Simulation summary

## ordered SnS₀.₅Se₀.₅Te (P2)
GGA-PBEsol results
configurational energy relative to the ordered C2 structure containing 100% unlike pairs: -3.829 meV/atom

## LaO₇Si₂Y (C2/m), C2-type order, 67% pairs of dissimilar atoms
r²SCAN results
configurational energy relative to the ordered C2 structure containing 100% unlike pairs: 1.144 meV/atom

## Ge₂InO₇Sc (C2), C2-type order, 33% pairs of dissimilar atoms
HSE results
remark: doubtful: this method may have relaxed the cell to another structure than the given one
configurational energy relative to the ordered C2 structure containing 100% unlike pairs: 1.399 meV/atom

## ordered KAl₀.₅Ga₀.₅Se₂ (C2), C2-type order, 33% pairs of dissimilar atoms
r²SCAN-L results
remark: doubtful: it includes the strain energy of another functional's geometry
configurational energy relative to the ordered C2 structure containing 100% unlike pairs: -1.263 meV/atom

## AgAlSe₂SiTe₂ (C2), C2-type order, 33% pairs of dissimilar atoms
HSE results
configurational energy relative to the ordered C2 structure containing 100% unlike pairs: 26.92 meV/atom